First-principles data

Formula & System & Functional & Remark & non-dissociative adsorption energy (negative if bound) [eV] \\
\hline
pristine Mo(110) & (cyclopentadienyl)indium adsorbed, 1.12 nm² cell & r²SCAN+rVV10 & the adsorbed molecule has a nearly broken bond & -2.71 \\
amorphous HfO$_{2}$ with 6.7 OH per 100 Å² of surface & HfCl4 adsorbed on a full inhibitor layer of 3-hexyne (bound by hexyne + H* → C6H11*; 2.5 per nm²), 1.19 nm² cell & r²SCAN+rVV10 & not checked against measurements; one patch of a glass that a learned potential made & -1.57 \\
bare C54-TiSi2(001) & trimethoxy(propyl)silane adsorbed, 1.57 nm² cell & optB88-vdW//r²SCAN+rVV10 & not checked against measurements; a lower, reacted state exists; includes a rearrangement of the surface; the slab has a lower form & -2.20 \\
amorphous Al$_{2}$O$_{3}$ with 7.2 OH per 100 Å² of surface & bis(cyclopentadienyl)dihydridomolybdenum adsorbed on a full inhibitor layer of aniline (bound by aniline + OH* → C6H6N* + H2O; 4.5 per nm²), less one molecule per cell,, 1.11 nm² cell & r²SCAN+rVV10 & not checked against measurements; one patch of a glass that a learned potential made; the slab has a lower form & -0.68 \\
pristine W(110) & MoCl5 adsorbed on a full inhibitor layer of butyl(dimethylamino)dimethylsilane (bound by SiMe2(nBu)(NMe2) → SiC8H20N* + ½ H2; 2.0 per nm²), 1.48 nm² cell & r²SCAN+rVV10 & not checked against measurements; the inhibitors move aside, over an unknown barrier & -5.84 \\
α-cristobalite SiO2(101) with 4.9 single silanols per nm² & MoCl5 adsorbed, 1.63 nm² cell & HSE06-D3(BJ)//r²SCAN+rVV10 & not checked against measurements; includes a surface proton's move & -1.16 \\
a-Si$_{3}$N$_{4}$ slab terminated by NH$_{2}$ (4.3 nm⁻²) and NH (4.3 nm⁻²) & tetrakis(dimethylamido)hafnium adsorbed on a full inhibitor layer of acetic acid (bound by AcOH + NH2* → C2H3O2* + NH3; 4.3 per nm²), less one molecule per cell,, 1.16 nm² cell & ωB97M-V//r²SCAN+rVV10 & not checked against measurements; one patch of a glass that a learned potential made; the slab has a lower form & -1.25 \\
pristine Pt(111) & dimethylbis(methylcyclopentadienyl)hafnium adsorbed, 1.07 nm² cell & r²SCAN+rVV10 & a lower, reacted state exists; its electronic state is in doubt & -2.34 \\
clean (100)-oriented TiN surface & MoO2Cl2 adsorbed on a full inhibitor layer of trimethoxy(phenyl)silane (bound by SiPh(OMe)3 → SiC8H11O2* + CH3O*; 1.1 per nm²), 1.78 nm² cell & optB88-vdW//r²SCAN+rVV10 & not checked against measurements; its electronic state is in doubt & -4.75 \\
amorphous Si2N2O with 1.7 NH2, 3.4 OH and 3.4 NH per nm² & SiH3Cl adsorbed, 1.18 nm² cell & ωB97M-V//r²SCAN+rVV10 & not checked against measurements; one patch of a glass that a learned potential made; the slab has a lower form & -0.49 \\
pristine Co(0001) & HfCl4 adsorbed on a full inhibitor layer of acetylacetone (enol) (bound by Hacac → C5H7O2* + ½ H2; 2.7 per nm²), less one molecule per cell,, 1.47 nm² cell & r²SCAN+rVV10 & not checked against measurements & -2.44 \\
amorphous Ta2O5 with 4.7 OH per nm² & butylphosphonic acid adsorbed, 1.27 nm² cell & rev-vdW-DF2//r²SCAN+rVV10 & not checked against measurements; one patch of a glass that a learned potential made; the slab has a lower form & -2.03 \\
pristine Ru(0001) & HCOOH adsorbed, 1.01 nm² cell & r²SCAN+rVV10 & - & -1.01 \\
hydroxylated m-ZrO$_{2}$($\bar{1}$11), bridging OH coverage 4.5 nm⁻² & tricarbonyl(trimethylenemethane)ruthenium adsorbed on a full inhibitor layer of bis(dimethylamino)dimethylsilane (bound by SiMe2(NMe2)2 + H* → SiC4H12N* + C2H7N; 2.3 per nm²), less one molecule per cell,, 1.33 nm² cell & HSE06-D3(BJ)//r²SCAN+rVV10 & not checked against measurements & -1.05 \\
W native oxide, modeled as a-WO$_{3}$ with 4.1 OH/nm² & MoO2Cl2 adsorbed, 1.46 nm² cell & HSE06-D3(BJ)//r²SCAN+rVV10 & not checked against measurements; one patch of a glass that a learned potential made & -0.87 \\
Cu$_{2}$O(100) surface bearing 5.6 bridging OH groups per nm², representing the native oxide of copper & MoCl5 adsorbed, 1.43 nm² cell & rev-vdW-DF2//r²SCAN+rVV10 & not checked against measurements; an electron probably moves on adsorption; includes a rearrangement of the surface & -1.85 \\